With r2SCAN + T-matrix and Boltzmann transport, we obtain for a boron dopant on a germanium site in zinc-blende GeSi (F4̄3m, No. 216) (ordered host, 1×10²⁰ defects per cm³ in charge state -1, excluding free-carrier scattering) (remark: this method missed its lab check on dopants that give free carriers; the real, disordered material conducts heat much less well) a loss of lattice thermal conductivity (LTC) at 300 K of 40 % and a 300 K thermal resistivity rise due to defects of 5.2 m K/kW.

With rev-vdW-DF2 on r2SCAN+rVV10 geometries, we obtain for the reaction Si-CH3 + HCl → Si-Cl + CH4 of one molecule with one Si-CH3 bond in methylated silica glass (SiCOH) with equal numbers of methyl groups and Si atoms (simulation cell Si₂₂C₂₂O₃₃H₆₆) (scission of a representative 1.84 Å bond, with 3 O and 1 C around the attacked silicon and 3 H and 1 Si around the leaving carbon, whose other bonds lie 111°, 111° and 111° from it) (remark: the same calculation in r2SCAN+rVV10 missed its lab check on reaction energies; the glass is a bond-switching model) a ΔE_r (free gas + empty glass → reacted glass + free gaseous byproduct, < 0 if favorable) of -1.03 eV.